DFT results

Calculations on SrTiSb (I4/mmm) (on the lattice of SrScSb) with revTPSS yield a magnetic moment of 0.6 μ_B/atom.
With DFT-r2SCAN, we obtain for Mn3FeAl4 (#123) (under biaxial strain of -1.5% in the (110) plane) (remark: doubtful: it relaxed to a cell whose proportions differ from the given one's by over 8%) a magnetic moment of 1.1 μ_B/atom.
With BLYP, we obtain for ScV3O6 (#146) a magnetic moment of 0.6 μ_B/atom.
With vdW-DF-C09, we obtain for Ca5VO6 (C2/m) (+1% uniaxial strain along [010]) (remark: not the ground state) a magnetic moment of 0.2 μ_B/atom.
With DFT (LDA), we obtain for Pb2NiF6 (#147) (at the lattice parameters of Sn2NiF6) a magnetic moment of 0.2 μ_B/atom.
Calculations on CoRh2Pt (#119) (at the lattice parameters of RuRh2Pt) with MS0 yield a magnetic moment of 0.7 μ_B/atom.
Calculations on CrMn2Pt (#123) with DFT-r2SCAN (remark: doubtful: it relaxed to a cell whose proportions differ from the given one's by over 8%) yield a magnetic moment of 3.1 μ_B/atom.
With PBEsol+SOC, we obtain for TiFeNiAl (F-43m) (+1.5% biaxial strain in the (001) plane) a magnetic moment of 0.1 μ_B/atom.
With N12, we obtain for Mn2RuC6As6 (#162) a magnetic moment of 0.7 μ_B/atom.
Calculations on La6MnZnN2 (I4/mmm) (-1.2% biaxial strain in the (110) plane) with vdW-DF2 yield a magnetic moment of 0.3 μ_B/atom.
With DFT-r2SCAN, we obtain for La2Co2PbSi (P4mm) (on the lattice of La2Co2GeSi) a magnetic moment of 0.2 μ_B/atom.
Calculations on NbFe5 (#216) (under 6 GPa pressure) with DFT-r2SCAN yield a magnetic moment of 1.9 μ_B/atom.
Calculations on MnSn (#198) with DFT-r2SCAN yield a magnetic moment of 1.8 μ_B/atom.
With AM05, we obtain for TiNiPt5 (#123) a magnetic moment of 0.2 μ_B/atom.
Calculations on HfFe5 (F-43m) with DFT (LDA) yield a magnetic moment of 1.7 μ_B/atom.
With MS-PBEl, we obtain for Au2CrO2 (#164) (under biaxial strain of +0.5% in the (0001) plane) (remark: doubtful: the k-mesh, or the interpolation on it, may be too coarse) a magnetic moment of 0.5 μ_B/atom.